Computed values

Within PBE+D3(BJ), Nb substituting for Sn (site 3 of 4) in Sn2S3Se (P1) (1 in 8) is found to have a unit-cell parameter a of 3.706 Å, a cell length b of 6.411 Å, a unit-cell parameter c of 12.25 Å, a mean dopant-site bond length (CN = 6) of 2.502 Å and a relative change in mean atomic volume of -0.816 %.